Calculated properties

Crystal	System	Method	Remark	−kB d ln k_des/d(1/T) of the gaseous product at 250 °C [eV]	250 °C desorption rate constant of the gaseous product, as log10(k/s⁻¹)
amorphous HfO2 with 6.7 × 10¹⁴ F atoms/cm²	reaction F* + HfCp(NMe2)3 → NMe2* + Hf(C5H5)F(NMe2)2 (HfCp(NMe2)3 = (cyclopentadienyl)tris(dimethylamido)hafnium), 1.19 nm² surface unit cell, gas-phase pressure of 10 Pa	transition-state theory on HSE06-D3(BJ)//r2SCAN+rVV10	not checked against measurements; one patch of a glass that a learned potential made; the slab has a lower form	1.48	6.1